DFT results

rhombohedral Bi2Te3 (R-3m), ruthenium interstitial defect (Ru_i)
functional: HSE
remark: a lower state may be missing; a charge may not be stable; this method missed its lab check on levels
photoluminescence linewidth at 300 K for recombination of a valence-band hole with the defect in charge state +1: 0.20 eV

InAl3P4 (P-43m), K on In's site, an ordered alloy
functional: DD-RSH-CAM
emission linewidth at 300 K for electron capture by the 0 charge state: 0.27 eV